Computed values

crystal	space group	case	functional	remark	result
CH3CH(CH3)OH* → CH3CH(CH2)OH* + H* on Ru(0001) precovered with 2.0 CH2CHCHCH2/nm²	-	slab cell with a surface area of 1.02 nm²	optB88-vdW//rev-vdW-DF2	the same calculation in rev-vdW-DF2 missed its lab check on clean surfaces' barriers; any barrier to entering the layer is left out	E_a,app (from the gas-phase reactant) 0.05 eV
amorphous ternary oxide containing gallium and zinc in a mole ratio of 1 to 2	-	O atom (bonded to 3 Ga; 2.05 Å from the defect) at an O vacancy with one H 2.8 Å away (charge -1; as H on metal; the missing O was bonded to 3 Ga; the metals nearest to the vacant site are Ga at 1.5 Å, Ga at 1.6 Å, Ga at 2.5 Å, Zn at 3.3 Å and Zn at 3.7 Å)	r2SCAN meta-GGA	not checked against measurements; a learned potential made the glass; metals trap two of the electrons, and in HSE06 such forms are almost never as stable as charge +1; without the cell's charged background, about 0.2 eV higher per unit of positive charge; with the core hole its sign may differ	initial-state contribution to the O 1s binding energy shift from the average over O atoms in the defect-free film 0.30 eV; change in the atom's initial-state O 1s binding energy on introducing the defect 0.17 eV
diamond cubic silicon	Fd-3m	Co_i center, q = +1, spin state 2S = 2	HSE06 hybrid DFT	-	Co-Si bond length (4 nearest Si atoms) 2.42 Å; Co–Si stretching force constant for the 4 nearest Si neighbors 2.8 eV/Å²; distance from Co to each of its 5th through 10th closest Si neighbors 2.73 Å; bond-stretching force constant k between Co and its 5th through 10th closest Si atoms 1.2 eV/Å²
clean Ir(111)	-	Co atom (in C11H10Co2O5; bonded to 4 C and Co, and to Ir of the surface) of the adsorbed product of the step CCTBA → CO* + C11H10Co2O5* (CCTBA dissociates at its Co-C bond), θ = 0.98 nm⁻²	r2SCAN ΔSCF on r2SCAN+rVV10 geometries	not checked against measurements; the product may have lower forms; less sure for a transition metal in a compound	core-level Co 2p3/2 binding-energy shift (relative to Co bonded to 5 C and Co in gaseous CCTBA, after adding the adsorbate-free surface's work function) -2.71 eV; initial-state part of the Co 2p3/2 shift (relative to Co bonded to 5 C and Co in gaseous CCTBA, after adding the adsorbate-free surface's work function) -0.45 eV; final-state (screening) part of the Co 2p3/2 shift (relative to Co bonded to 5 C and Co in gaseous CCTBA, after adding the adsorbate-free surface's work function) -2.26 eV
InF3 + CH3SH → In(CH3S)F2 + HF (gas-phase protonolysis)	-	-	ωB97M-V//ωB97X-D3(BJ)	-	Eckart transmission coefficient for the highest-energy transition state at 100 °C 1; Eckart transmission coefficient for the highest-energy transition state at 200 °C 1; Eckart transmission coefficient for the highest-energy transition state at 300 °C 1; Eckart transmission coefficient for the highest-energy transition state at 400 °C 1
bare (0001) β-Si3N4	-	I atom (bonded to Si, and to Si of the surface; one of 2 alike) of intact adsorbed SiH2I2, θ = 0.67 nm⁻²	r2SCAN on r2SCAN+rVV10 geometries	the surface is metastable, as it has a lower form; at best metastable, as a reacted form is lower	ground-state partial charge on I from Bader analysis -0.38 e; QTAIM charge of I in the presence of the core hole, including the hole's charge 0.10 e; gain in QTAIM electron population of the adsorbate due to the core hole (exaggerates the charge transfer) 0.29
perovskite BaTiO3 with 4 Pb for Ba in 8 formula units	-	one quasi-random cell, stress-free, space group P42mc, pseudocubic axes a ≤ b ≤ c	DFT-LDA	not checked against measurements; the cell is polar, so this may be a frozen ferroelectric's response; includes local shifts around the defects	polarization estimated from nominal ionic charges 32.4 μC/cm2
H-transfer step from adsorbed CH3CHI to the Pt(111) surface, CH3CHI* → CH2CHI* + H*	-	-	harmonic transition-state theory on optB88-vdW//rev-vdW-DF2	the same calculation in rev-vdW-DF2 missed its lab check on barriers	decadic logarithm of the forward rate coefficient in s⁻¹ at 200 °C 3.0; decadic logarithm of the forward rate coefficient in s⁻¹ at 300 °C 4.7; decadic logarithm of the forward rate coefficient in s⁻¹ at 400 °C 5.9; log10 of the reverse rate constant in s⁻¹ at 300 °C, per site at unit coverages 4.9
amorphous InGaZnO_x (In/Ga/Zn molar ratio 2/1/3)	-	O atom (bonded to 3 In and 1 Ga at 1.92 to 2.31 Å), defect-free, melt-quenched sample 7	HSE06 on r2SCAN geometries	such values missed their lab check; a learned potential made the glass	¹⁷O QCC (C_Q) 2.50 MHz
polar o-ZrO2 with 3.12% of the cations replaced by Zn and 1.56% of the O sites left vacant as compensation	-	-2% biaxially strained (001) film, disorder represented by a single Zr31ZnO63 SQS, concerted polarization flip along the tetragonal pathway	r2SCAN+rVV10	not checked against measurements	energy barrier for polarization reversal 33.5 meV per formula unit; energy of the polarization-reversed state with respect to the starting state, for a fixed dopant arrangement 10.4 meV per formula unit; ferroelectric polarization P_s along c, half of the total reversal 2P_s 55.8 μC/cm2
transition state of the gas-phase oxidative addition Rh(hfac)(CO)2 + N2H4 → Rh(hfac)(NH2)2(CO)2	-	singlet path; hfac: hexafluoroacetylacetonate	ωB97X-D3(BJ)	spin-contaminated	abs(ν_imag) 577 cm⁻¹; Hirshfeld fragment charge (first reactant) -0.01 e; absolute net spin population of the first-reactant fragment 0.40
cubic yttrium oxide	-	Al_Y–Al_Y complex, lowest-energy configuration for each charge state	HSE06 hybrid DFT	the supercell may bias an open shell's anisotropy; unreliable, as a carrier is only weakly bound; it may have changed its form; not checked against measurements	change in defect formation energy at -1.5% volumetric strain under hydrostatic deformation, charge state -1, Fermi level at the VBM -320 meV; change in defect formation energy at -2% biaxial strain in the (001) plane, most favorable orientation, charge state -1, Fermi level at the VBM -655 meV; E_form(ε = -1%) − E_form(ε = 0), uniaxial σ ∥ [110], q = -1, E_F = E_V, lowest-energy orientation -178 meV
α-cristobalite SiO2(101) with 4.9 single silanols per nm²	-	reaction O-WF5* + AcOH → O-WF4(OAc)* + HF (co-reactant's ligand exchange; following O-H* + WF6 → O-WF5* + HF; the grafted W is bonded to one O of the surface), 1.63 nm² cell	r2SCAN+rVV10	this method missed its lab check on barriers; a lower path may exist	E_act (adsorbed reactants → TS) 1.04 eV; saddle-point energy relative to the reactant asymptote 0.07 eV; reverse barrier height measured from the adsorbed product state 0.46 eV; largest energy rise from any state to any later state along the reaction coordinate, including product desorption 1.19 eV
pristine AlN (10-10) facet	-	W atom (in C6O5W; bonded to 6 C, and to Al of the surface) of reacted W(CO)6 (split into C6O5W (on Al and N) and O (on Al)), θ = 1.08 nm⁻²	PBEsol ΔSCF on r2SCAN+rVV10 geometries	its lab check passed, but had no case like this; its calibration, in a metal, may not carry over; other products may be lower; less sure for a transition metal in a compound	W 4f7/2 binding energy (referenced to the vacuum level of the adsorbate-free surface, calibrated to one measured line) 36.59 eV
gas-phase dissociative electron attachment e⁻ + Co(CO)(NO)(NMe3) → Co(CO)(NO)⁻ + NMe3	-	-	PBE0-D3(BJ)//ωB97X-D3(BJ)	not checked against measurements	thermodynamic threshold energy at 0 K -0.28 eV
hydrogen interstitial in a-SnO2	-	N = 156 atoms, sample 1, E_F − E_CBM = 0, with respect to ½H2	HSE06 (relaxed in HSE06)	a learned potential made the glass; the activation energy is too high, to judge by measurements on In-Ga-Zn oxides	E_f + E_m (lowest formation energy, long-range migration barrier), q = +1 -0.39 eV
Ruddlesden-Popper Sr5Ti4O13 with 1 Ca for Sr in 2 formula units	-	stress-free, space group P1	r2SCAN+rVV10	not checked against measurements	normalized projection of the VBM onto O atoms 0.98; normalized projection of the CBM onto Ti atoms 0.95
cubic scandium oxide	Ia-3	F_O–Al_Sc complex, charge +1, on the Sc site with 6 O at 2.12 Å, atom: F with 3 Sc at 2.16 to 2.27 Å, 1 Al at 2.29 Å and 5 O at 2.60 to 2.75 Å, part of the defect	r2SCAN meta-GGA	-	ground-state q_Bader(F) -0.85 e
amorphous In-Ga-Zn oxide (In:Ga:Zn = 2:3:1)	-	Ga atom (bonded to 5 O; 3.18 Å from the defect) at an O vacancy with one H 6.0 Å away (charge -1; as H on metal; the missing O was bonded to 1 In and 2 Ga; the metals nearest to the vacant site are In at 2.0 Å, Zn at 2.3 Å, Ga at 2.5 Å, Ga at 3.0 Å and In at 3.1 Å)	r2SCAN meta-GGA	such values missed their lab check; a learned potential made the glass; it may ionize in a larger cell; metals trap two of the electrons, and in HSE06 such forms are almost never as stable as charge +1; the sign means little, as η is near 1	⁷¹Ga C_Q 17.1 MHz; η (EFG) 0.95
θ-alumina	-	v_Al–N_O complex, charge +1, spin 1/2, on the Al site with 4 O at a mean 1.77 Å and the O site with 3 Al at a mean 1.83 Å, about C1 symmetry, nucleus: O with 3 Al at 1.76 to 1.89 Å, 2.48 Å from the atom with the most spin	r2SCAN on HSE06 geometries	in a test radical the isotropic part was over 25% off the all-electron value	isotropic hyperfine interaction with the oxygen-17 nucleus -5.30 MHz; axial component of the ¹⁷O hyperfine tensor, (A∥ − A_iso)/2 -2.09 MHz
one H sitting in an O vacancy of amorphous Ga-Sn oxide having Ga:Sn = 1:1	-	averaged across sites	HISS	a learned potential made the glass; not checked against measurements; leaves out levels buried in the valence band, so may be too shallow; some of its traps are shallow in r2SCAN, and may ionise in a larger cell	ε_def − E_CBM (occupied Kohn-Sham level), q = -1 -1.39 eV
h-BN	P63/mmc	Al on B's site next to O on N's site, at the measured lattice, charge +1, atom: N with 2 B at 1.40 to 1.42 Å and 1 Al at 1.74 Å, 1.7 Å from the defect	HSE06 ΔSCF on r2SCAN geometries	such values missed their lab check	N 1s core-level shift relative to the perfect crystal -0.28 eV
zinc-blende SiGe	-	H_i–v_Ge complex, chemically ordered alloy, total spin moment of 0 μ_B in the -1 charge state and 1 μ_B in the -2 charge state	HISS	the same atoms are lower as another defect; the spin is unsure; a lower electronic state was found; other motions may carry the capture; such barriers missed their lab check, and real ones can be far lower	nonradiative hole capture barrier in the Marcus approximation, charge state -2 before capture 0.87 eV
gas-phase ligand exchange Ir(acac)(cod) + AlCl3 → Ir(cod)Cl + Al(acac)Cl2	-	acac: acetylacetonate, cod: 1,5-cyclooctadiene	PBE0-D3(BJ)//ωB97X-D3(BJ)	not checked against measurements	ΔH of reaction at 298 K -73.8 kJ mol⁻¹